Simulation summary

1. Co2Ir3W, film, in (110) orientation,, approximately 8 Å thick, indexed in the ordered unit cell, with Cu on the outermost Co sites: DFT-PBEsol work function Φ 4.93 eV